First-principles data

DFT-r2SCAN run on Nb3WIr2Pt6 in Amm2, no. 38 finished: K0 = 286 GPa
DFT-PBEsol run on Ta5C3N3 in C2/m finished: K0 = 276 GPa
r2SCAN+rVV10 run on TlRhO2(OH)2 in Pc, no. 7 finished: K0 = 104 GPa
r2SCAN+rVV10 run on Sm3AlO6 in Cmc21, no. 36 finished: K0 = 151 GPa
DFT-r2SCAN run on BaAgScSeS2 in P21/m, no. 11 finished: K0 = 54 GPa
r2SCAN+rVV10 run on BeGeP2 in I-42d, no. 122 finished: K0 = 93 GPa
DFT-PBEsol run on Cu2ZnSiSe4 in I-4, no. 82 finished: K0 = 74 GPa
DFT-r2SCAN run on ScTa24As16S16 in Pm, no. 6 finished: K0 = 86 GPa
DFT-r2SCAN run on Rh2GeSb in Pmc21 finished: K0 = 153 GPa
DFT-r2SCAN run on Y4ON3 in P4/mmm, no. 123 finished: K0 = 169 GPa
r2SCAN+rVV10 run on Al6O in P3m1 finished: K0 = 105 GPa
r2SCAN+rVV10 run on CuGa5S8 in P-42m, no. 111 finished: K0 = 56 GPa
DFT-r2SCAN run on Ti2MnCo in Fm-3m finished: K0 = 186 GPa
DFT-r2SCAN run on MgIr3Ge2 in Pnma, no. 62 finished: K0 = 148 GPa
DFT-r2SCAN run on Nd6Mg3O2N2Se6F2 in P-1, no. 2 finished: K0 = 84 GPa
r2SCAN+D4 run on BiCd2Br2 in P21/c finished: K0 = 23 GPa
DFT-r2SCAN run on Ti5Sn2N4 in P-6m2 finished: K0 = 164 GPa
DFT-r2SCAN run on Sr8NiFe6RhO24 in Pm-3m, no. 221 finished: K0 = 161 GPa
DFT-r2SCAN run on Rh4Pd4Zn6Te in P4mm finished: K0 = 156 GPa
DFT-r2SCAN run on Cu2MgHfO4 in P2/m finished: K0 = 138 GPa
DFT-r2SCAN run on Mg17Zn12 in I-43m, no. 217 finished: K0 = 54 GPa
DFT-r2SCAN run on BaHf20Se12 in P2/m finished: K0 = 102 GPa
DFT-r2SCAN run on CaNiO3 in Pnma, no. 62 finished: K0 = 182 GPa
DFT-PBEsol run on Rh4Pd3 in R-3m finished: K0 = 252 GPa
r2SCAN+rVV10 run on CaSc2HfTe6 in P-31m, no. 162 finished: K0 = 33 GPa
r2SCAN+rVV10 run on Sc2SbTe in P63/mmc finished: K0 = 72 GPa
DFT-r2SCAN run on CaZrSb2 in P-3m1, no. 164 finished: K0 = 58 GPa
DFT-PBEsol run on Sr2Cu(AsO4)2 in C2/m, no. 12 finished: K0 = 60 GPa
DFT-r2SCAN run on NaWO3 in Pm-3m finished: K0 = 231 GPa
DFT-r2SCAN run on Ca23CeW7PoO48 in P-1 finished: K0 = 129 GPa
DFT-r2SCAN run on NaBiW2O8 in I-4 finished: K0 = 80 GPa
r2SCAN+rVV10 run on PbMgI4 in P2/m, no. 10 finished: K0 = 16 GPa